crystal & system & theory & remark & result \\
\hline
clean Cu(111) & ordered monolayer of the carboxylic acid C13H23F3O2 (R-COOH → RCOO* + ½ H2, R = 12,12,12-trifluorododecyl), 3.04 molecules per nm², 1 per cell & r2SCAN+rVV10 on rev-vdW-DF2 geometries & this kind of calculation missed its lab check; such changes were mostly too negative & change in work function on coating -0.29 eV \\
the gas-phase dissociative ionization e⁻ + SeF3 → SeF2⁺ + F + 2 e⁻ & - & B2GP-PLYP-D3(BJ)//ωB97X-D3(BJ) & not checked against measurements & thermochemical threshold energy at 0 K 12.46 eV \\
the reactant complex of the gas-phase oxidative addition Pt(CH3)2 + NH3 → PtH(CH3)2(NH2) & singlet & ωB97X-D3(BJ) & - & N-H distance (bond that the reaction breaks) 1.02 Å; N-H Mayer bond order (bond that the reaction breaks) 0.97; Pt-N distance (bond that the reaction forms) 2.21 Å; Pt-N Mayer bond order (bond that the reaction forms) 0.34; Pt-H distance (bond that the reaction forms) 2.71 Å; Pt-H Mayer bond order (bond that the reaction forms) 0.00 \\
4H-silicon carbide & interstitial zinc, 4H polytype, charge +2, no free-carrier scattering, averaged over directions & HSE06 (partly with r2SCAN force constants) + T-matrix and Boltzmann transport & the same calculation in r2SCAN missed its lab check on dopants that give free carriers; the defect's scattering is probably a little low; rough, as it's largely extrapolated to long waves & lattice thermal conductivity at 300 K (1e21 defects/cm³) 69.3 W/(m K) \\
amorphous gallium zinc oxide (1:5 Ga:Zn) with one O replaced by F & at an O site originally bonded to Ga at 1.82 Å, Ga at 1.84 Å, Zn at 1.98 Å & HSE06 & a learned potential made the glass; not checked against measurements; one site in one model; the ion has left its site, so it's more like an interstitial near a neutral vacancy & transition level below conduction band (+1/-1) -0.16 eV \\
bixbyite yttrium oxide & silicon at the oxygen position & r²SCAN & - & unpaired electrons (charge +6) 0.0; unpaired electrons (charge +5) 1; unpaired electrons (charge +4) 0.0; unpaired electrons (charge +3) 1; unpaired electrons (charge +2) 0.0; unpaired electrons (charge 0) 0.0 \\
amorphous SiO2 surface with an OH density of 4.1 nm⁻² & reaction O-H* + SiMe2(nBu)(NMe2) → O-SiMe2(nBu)* + HNMe2 (SiMe2(nBu)(NMe2) = butyl(dimethylamino)dimethylsilane), 1.45 nm² cell & r2SCAN+rVV10 & one patch of a glass that a learned potential made; the slab has a lower form & length of the new Si-O bond in the product 1.69 Å; length of the new H-O bond in the product 0.98 Å \\
the gas-phase dissociation Zr(MeCp)2Me(OMe)⁻ → Zr(MeCp)2(OMe) + CH3⁻ & - & ωB97M-V//ωB97X-D3(BJ) & not checked against measurements; the ion is at best metastable & dissociation energy at 0 K 2.46 eV \\
rocksalt MgO & (111) film at 0% biaxial strain, space group Fm-3m, pseudocubic axes a ≤ b ≤ c & r2SCAN+rVV10 & this method missed its lab check; r2SCAN+rVV10 missed a lab check of how strain shifts anatase's soft mode & soft-mode frequency along a 412 cm-1; soft-mode frequency along b 412 cm-1; soft-mode frequency along c 412 cm-1; soft-mode share of the ionic permittivity along a 0.67; soft-mode share of the ionic permittivity along b 0.67; soft-mode share of the ionic permittivity along c 0.67 \\
amorphous HfO2 with 6.7 OH per nm² & reaction EtI → I* + C2H5* (EtI = iodoethane), 1.19 nm² cell & r2SCAN+rVV10 & one patch of a glass that a learned potential made & C-O distance at the transition state (a bond that the reaction forms) 2.12 Å; I-Hf distance at the transition state (a bond that the reaction forms) 3.19 Å; C-I distance at the transition state (a bond that the reaction breaks) 2.80 Å; lower bound on the transition state's imaginary frequency 367 cm-1; zero-point correction to the transition-state energy (relative to the separated reactants) -0.01 eV \\
gas-phase ion-pair formation e⁻ + MoCp(OMe)2 → MoCp(OMe)⁺ + OCH3⁻ + e⁻ & - & r2SCAN-D4//ωB97X-D3(BJ) & not checked against measurements & thermochemical threshold energy at 0 K 7.65 eV \\
clean W(110) & reaction [CH3S]* + HfCl4 → Cl* + [CH3S]HfCl3 at a full inhibitor layer of methanethiol (bound by MeSH → CH3S* + ½ H2; 8.1 per nm²), 1.48 nm² cell, gas at 10 Pa & transition-state theory on r2SCAN+rVV10 & not checked against measurements; from a constrained structure, not a true saddle; with estimated vibrations & log10 of the prefactor of the reaction from the adsorbed state in s⁻¹ (250 °C) 11.3; log10 of the rate constant of the reaction from the adsorbed state in s⁻¹ (250 °C) -6.8 \\